Calculated properties

When BaSrCd2Zn2 (space group P-3m1) is calculated with DFT-r2SCAN, the atomic volume is 29.3 Å³/atom.

We ran PBEsol0 on Ti2Sn2Te3SSe4 (space group P1) (+2.4% shear strain between [010] and [001]) and found that its calculated energy gap is 1.56 eV.

We ran DFT-r2SCAN on ScAgSeTe (space group R-3m, #166) (0.5 GPa) and found that its volumetric change is -0.794 %.

When Li2SrSnTe2Se2 (space group Fmm2) is calculated with MACE-MPA-0 (machine-learned potential), the polycrystalline shear modulus in the Voigt-Reuss-Hill approximation is 11.81 GPa, the VRH-averaged elastic modulus E is 30.77 GPa, the largest normal-mode wavenumber at the simulation cell's Brillouin-zone center is 327.5 1/cm, the ΔH_mix relative to Li₂SrSnSe₄ (I-42m) and Li₂SrSnTe₄ (I-42m) is 13.21 meV atom⁻¹, the Poisson's ratio (Hill) is 0.303 and the longitudinal sound velocity vl (polycrystalline) is 3.042 km/s.

When hexagonal tricobalt nitride is calculated with DFT (LDA), the magnetic moment per atom is 0.49 μB/atom.

We ran PET-OMat-S (machine-learned potential) on Pd₄Mg₃Al (space group I4/mmm, #139) and found that its polycrystalline shear modulus in the Voigt-Reuss-Hill approximation is 27.97 GPa, its VRH-averaged elastic modulus E is 77.08 GPa, its second-order elastic constant C11 is 157.7 GPa, its second-order elastic constant C12 is 57.20 GPa, its second-order elastic constant C13 is 100.8 GPa and its second-order elastic constant C33 is 113.1 GPa.

When NaCuS (space group P6₃/mmc, #194) is calculated with DFT-HSE06, the formation energy per atom is -0.81 eV/atom.

We ran DFT-PBEsol on TiTa₄ (space group R-3m, #166) and found that its atomic volume is 17.4 Å³/atom.

When HgAsOSe (space group C2) is calculated with DFT-r2SCAN (remark: doubtful: it relaxed to a cell whose proportions differ from the given one's by over 8%), the orientationally averaged effective hole mass (harmonic average) is 1.267 m_e.

We ran r²SCAN+D3(BJ)-ATM on AgZnInSe₃ (space group P1, #1) and found that its calculated energy gap is 0.40 eV.

When IrCu (space group P4/nmm, #129) (constrained to the AgCu lattice) is calculated with DFT-r2SCAN, the average DOS within approximately ±0.2 eV of the Fermi level is 0.697 states/eV per atom, the Fermi-surface average of vF is 3.264 10⁵ m/s, the polarization-averaged intraband plasma energy is 4.249 eV, the bare in-plane plasma frequency ωp,ab is 4.331 eV, the c-axis unscreened plasma energy is 4.081 eV and the ρ0λ averaged over transport directions is 11.60 10⁻¹⁶ Ω m².

When NbCoGa₂ (space group P4/mmm, #123) (-2% strain applied along the [100] axis) is calculated with DFT-PBEsol, the average DOS within approximately ±0.2 eV of the Fermi level is 0.527 states/eV per atom, the Fermi-surface average of vF is 3.867 10⁵ m/s, the DOS spin polarization near EF is 17.38 %, the maximum local spin moment is 0.320 μB, the total energy per atom referenced to zero strain is 3.044 meV atom⁻¹ and the stress along the uniaxial loading direction (positive for tension) is -3.534 GPa.

We ran SOGGA on Nb₂H (space group C222, #21) (remark: without LO-TO splitting) and found that its ω_max(Γ) is 1454 1/cm.

When TaCoNi (space group Imma) is calculated with DFT-PBEsol, the average DOS within approximately ±0.4 eV of the Fermi level is 1.216 states/eV per atom, the polycrystalline shear modulus in the Voigt-Reuss-Hill approximation is 126.7 GPa, the VRH-averaged elastic modulus E is 327.8 GPa, the largest normal-mode wavenumber at the simulation cell's Brillouin-zone center is 404.4 1/cm, the Poisson's ratio (Hill) is 0.293 and the longitudinal sound velocity vl (polycrystalline) is 5.684 km/s.

When Sc2S2Te (space group Immm) (+3% biaxial strain in the (100) plane) is calculated with TASK, the calculated smallest direct gap is 1.864 eV.

We ran DFT-PBEsol on W5Mo4 (space group I4/mmm) and found that its lowest optical-branch frequency at the BZ center (negative for an imaginary mode) is 119.2 1/cm.